Computed values

Task: estimate the rVV10 result for MoSeTe [P-3m1] (on the lattice of ZrSeTe).
Answer: magnetization M 0.67 μ_B/atom

Task: estimate the PBEsol result for TiAgZnGa [Pmmm].
Answer: Poisson's ratio from the Hill-averaged bulk and shear moduli 0.337, aggregate compressional wave velocity V_P 4.755 km s⁻¹, speed of sound (shear waves, polycrystal) 2.359 km s⁻¹ and θ_D from the mean sound velocity 316.8 K

Task: estimate the r2SCAN result for BSi2As [I-42d] (remark: without LO-TO splitting).
Answer: maximum zone-center phonon frequency (no LO-TO splitting) 755 cm^-1

Q: What does PBEsol give for CsRb3K2As2 [P3m1]?
A: The average volume per atom is 40.4 A^3/atom.

Task: estimate the PBEsol result for Li4SrSb2 [R-3m].
Answer: hole effective mass (harmonic mean over directions) 0.286 m0, G_VRH 26.81 GPa, Young's modulus E in the Hill approximation 63.00 GPa, C11 79.89 GPa and C12 13.45 GPa

Q: What does HSE06 give for In4S2Te3Se [P1] (remark: doubtful: it includes the strain energy of another functional's geometry)?
A: The formation energy referenced to the Imm2 phases of In2STe2 and In2SSe2 is 4.383 meV/atom.

Task: estimate the OFR2 result for Zr4AuGe [I422].
Answer: DOS near E_F (about ±0.2 eV) 1.151 states/eV per atom

Task: estimate the PBEsol result for Mg2Cd4S3Se3 [P2/m].
Answer: formation energy per atom -0.77 eV per atom

Q: What does r2SCAN give for CsAgPo [P4/nmm] (+3% biaxial strain in the (001) plane)?
A: The softest optical mode frequency at q = 0 (negative if unstable) is 23.64 cm^-1.

Task: estimate the WC+SOC result for NbRuIrCo [Pmmm].
Answer: DOS near E_F (about ±0.2 eV) 0.854 states/eV per atom and ⟨v_F⟩ 3.950 10⁵ m/s

Q: What does PBEsol give for CaCdO2 [R-3m] (remark: without LO-TO splitting)?
A: The maximum zone-center phonon frequency (no LO-TO splitting) is 454 cm^-1.

Q: What does HISS give for ordered Hf1.75Zr0.25Al [Cm]?
A: The average volume per atom is 20.5 A^3/atom.

Q: What does r2SCAN+rVV10 give for ordered Mg0.5Zn1.5Ag [P6/mmm]?
A: The DOS near E_F (about ±0.2 eV) is 0.283 states/eV per atom.

Q: What does TM give for MgMoCl6 [R-3]?
A: The average volume per atom is 22.0 A^3/atom.

Task: estimate the PBEsol result for CoFe3Cu [P2/m].
Answer: DOS near E_F (about ±0.4 eV) 1.146 states/eV per atom, spin polarisation near the Fermi level -14.22 %, largest normal-mode wavenumber at the simulation cell's Brillouin-zone center 315.6 cm^-1, maximum local spin moment 2.415 Bohr magnetons and formation energy referenced to the R-3m phases of CoCu4 and CoFe4 58.01 meV/atom

Task: estimate the PBEsol result for Ag2AlAsS4 [P1] (+0.8% biaxial strain in the (001) plane).
Answer: softest optical mode frequency at q = 0 (negative if unstable) 37.92 cm^-1

Task: estimate the MS1 result for half-Heusler ZrPtPb.
Answer: formation energy per atom -0.91 eV per atom

Q: What does HSE06 give for La2Co2GeSi [P4mm] (remark: doubtful: it relaxed to a cell whose proportions differ from the given one's by over 8%)?
A: The DOS near E_F (about ±0.2 eV) is 0.235 states/eV per atom, the spin polarisation near the Fermi level is -15.92 % and the maximum local spin moment is 1.927 Bohr magnetons.

Q: What does MN15-L give for BAlPSb [R3m]?
A: The average electron effective mass is 0.32 m0.

Q: What does PBEsol give for HgTl2PbBr4 [C2/m] (-2.25% biaxial strain in the (010) plane, other dimensions held)?
A: The softest optical mode frequency at q = 0 (negative if unstable) is 16.22 cm^-1, the mean clamped-ion dielectric constant is 6.849 and the orientationally averaged refractive index in the long-wavelength limit is 2.617.

Task: estimate the optB88-vdW result for Ni5Cu [P4/mmm].
Answer: magnetization M 0.44 μ_B/atom

Q: What does SevenNet-0 (machine-learned potential) give for Ti2RhAl8 [P4/mmm] (remark: without LO-TO splitting)?
A: The maximum zone-center phonon frequency (no LO-TO splitting) is 299 cm^-1.

Task: estimate the PBEsol result for BaCd2AuZn [I4mm].
Answer: computed VBM–CBM gap 0.00 eV

Q: What does PET-OMAD-S (machine-learned potential) give for YPd2Al [P6_3/mmc]?
A: The average volume per atom is 18.2 A^3/atom.